When Zn<sub>7</sub>S<sub>3</sub>Te<sub>4</sub> [No. 44] is calculated with GGA-PBEsol, the E<sub>f</sub> is -0.53 eV/atom.
When B1 BaTe (-1.5% (001) biaxial strain) is calculated with GGA-PBEsol, the lowest optical phonon frequency at Γ (imaginary shown as negative) is 90.39 cm^-1, the isotropic average of the lattice thermal conductivity tensor at 300 K is 9.102 W/(m·K), the phonon thermal conductivity perpendicular to the c-axis at 300 K is 9.930 W/(m·K), the κ<sub>L</sub> along the c axis at 300 K is 7.446 W/(m·K) and the mean phonon thermal conductivity κ<sub>ph</sub> at 300 K, excluding phonon-isotope scattering is 9.338 W/(m·K).
We ran r²SCAN+D3(BJ) on Nb<sub>3</sub>Te<sub>2</sub> [No. 139] (+1% (001) biaxial strain) and found that its mean density of states in a window of roughly ±0.2 eV centred on E<sub>F</sub> is 0.485 states/eV per atom, its strain energy is 3.724 meV/atom and its average in-plane stress (tensile positive) is 2.626 GPa.
When Zr2Se3Te [P3m1] is calculated with HSE06+D3(BJ), the volume is 24.8 Å³ per atom.
When Ni<sub>2</sub>AgCuIn<sub>2</sub> [No. 156] (-1% (11-20) biaxial strain) is calculated with EV93, the mean density of states in a window of roughly ±0.2 eV centred on E<sub>F</sub> is 0.471 states/eV per atom.
When SrAg<sub>2</sub>GaSn [No. 44] is calculated with GGA-PBEsol, the elastic Debye temperature θ<sub>D</sub> is 215.1 K.
When AlGa<sub>2</sub>P<sub>3</sub>Ge<sub>3</sub>S<sub>3</sub> [No. 157] is calculated with HSE06+D3(BJ), the volume is 20.9 Å³ per atom.
When BaAsO<sub>3</sub> [No. 225] is calculated with r²SCAN, the volume is 13.1 Å³ per atom.
We ran HSE on TaW<sub>2</sub>MoN<sub>4</sub> [No. 38] and found that its mean density of states in a window of roughly ±0.2 eV centred on E<sub>F</sub> is 0.311 states/eV per atom.
When Na<sub>2</sub>CuSbS<sub>4</sub> [No. 121] is calculated with r²SCAN, the E<sub>f</sub> is -0.67 eV/atom.
When Au<sub>2</sub>MnGeS<sub>4</sub> [No. 82] is calculated with HSE, the volume is 21.9 Å³ per atom.
We ran DFT-LDA on Ca<sub>2</sub>Pt<sub>3</sub>Si [No. 166] (remark: doubtful: it includes the strain energy of another functional's geometry) and found that its E<sub>f</sub> is -1.04 eV/atom.
We ran r²SCAN+rVV10 on Cs<sub>2</sub>V<sub>2</sub>Br<sub>5</sub>Cl [No. 38] (remark: not the ground state) and found that its E<sub>f</sub> is -1.87 eV/atom.
When RbCuZnSe<sub>2</sub> [No. 67] is calculated with GGA-PBEsol, the orientationally averaged electronic relative permittivity ε<sub>r</sub>,∞ is 5.840 and the polarization-averaged long-wavelength refractive index is 2.417.
We ran GGA-PBEsol on CuAu-ordered CuInS2 [P-4m2] and found that its lowest optical phonon frequency at Γ (imaginary shown as negative) is 65.38 cm^-1.
When HgZnSn<sub>2</sub>P<sub>4</sub> [No. 82] is calculated with PET-OMAD-S (machine-learned potential), the polycrystalline shear modulus in the Voigt-Reuss-Hill approximation is 32.66 GPa, the Young's modulus E in the Hill approximation is 84.42 GPa, the elastic constant C<sub>11</sub> is 95.52 GPa, the elastic constant C<sub>12</sub> is 54.08 GPa, the elastic constant C<sub>13</sub> is 53.65 GPa and the elastic constant C<sub>33</sub> is 96.55 GPa.
We ran GGA-PBEsol on ZrNbMoCu [No. 216] and found that its volume is 16.5 Å³ per atom.
We ran DD-RSH-CAM on Be<sub>2</sub>F<sub>3</sub>I [No. 8] and found that its calculated lowest direct bandgap is 8.505 eV.
We ran HSE12 on gamma′-TaCo<sub>3</sub> (remark: without LO-TO splitting) and found that its ω<sub>max</sub>(Γ) is 320 cm^-1.
We ran PET-OMat-S+D3(BJ) (machine-learned potential) on MgCdZnTe<sub>2</sub>Se [No. 5] and found that its E<sub>f</sub> is -0.59 eV/atom.
We ran GGA-PBEsol on IrCoNi<sub>2</sub>Si<sub>2</sub> [No. 99] and found that its volume is 11.6 Å³ per atom.
We ran HSE06+D3(BJ) on As<sub>4</sub>S<sub>3</sub>O [No. 1] and found that its calculated band gap is 0.92 eV.
When Ag2CuSbSe4 [I-42m] is calculated with HSE (remark: doubtful: it includes the strain energy of another functional's geometry), the E<sub>f</sub> is -0.20 eV/atom.
We ran LAK on V<sub>6</sub>WMo [No. 123] and found that its volume is 14.5 Å³ per atom.
When PdCo<sub>3</sub>GeSi<sub>3</sub> [No. 146] is calculated with PBEsol+DMFT, the maximum PM-phase persistent d-shell moment is 0.096 μ_B, the largest instantaneous d-shell moment m<sub>inst</sub> is 1.336 μ_B and the QP mass enhancement is 1.243.
We ran mBJ on AlB<sub>2</sub>AsPSb [No. 8] and found that its calculated band gap is 0.95 eV.
We ran rVV10 on InSb<sub>3</sub>STe<sub>5</sub> [No. 6] (remark: without LO-TO splitting) and found that its ω<sub>max</sub>(Γ) is 164 cm^-1.
We ran rigid-ion Morse (force field) on Sr2ZnO3 [Pnma] and found that its volume is 14.7 Å³ per atom.
We ran r²SCAN on HfVO<sub>4</sub> [No. 109] and found that its volume is 11.2 Å³ per atom.
When MgCd2ZnTe4 [Amm2] is calculated with GGA-PBEsol, the K<sub>0</sub> is 42 GPa.
When CsNaMoCl<sub>6</sub> [No. 149] (-1.2% (0001) biaxial strain) is calculated with r²SCAN+rVV10, the maximum local spin moment is 1.520 μ_B.
When MnCo<sub>3</sub>Ga<sub>4</sub> [No. 123] (+3% [001] uniaxial strain) is calculated with r²SCAN, the volume is 12.2 Å³ per atom.